Calculated properties

formula, symmetry, functional, remark, piezoelectric strain constant d15 [pC/N], piezoelectric strain constant d24 [pC/N], piezoelectric strain constant d31 [pC/N], piezoelectric strain constant d32 [pC/N], piezoelectric strain constant d33 [pC/N]
orthorhombic Ca2TaWN5, No. 36, r²SCAN, signs depend on the cell's orientation, 20.1, 9.4, -2.6, -22.7, 13.6